Computed values

Compound, Case, Theory, Remark, log10 of the relative uptake rate on Mo(110) versus SiO2 at 150 °C, log10 of the relative uptake rate on Mo(110) versus SiO2 at 250 °C, log10 of the relative uptake rate on Mo(110) versus SiO2 at 350 °C
Mo(110) (clean) vs. a-SiO2 (4.1 OH nm⁻²), "initial uptake of Mo(CO)6 with no inhibitor, precursor at 10 Pa", transition-state theory on rev-vdW-DF2//r2SCAN+rVV10 (no better than guessing on published processes), "this method missed its lab check on sticking probabilities; first steps on ideal surfaces, not a film's selectivity; one patch of a glass that a learned potential made; the slab has a lower form; this approach missed its lab check on selectivity; uptake on Mo(110) may be too high", 11.6, 10.3, 9.3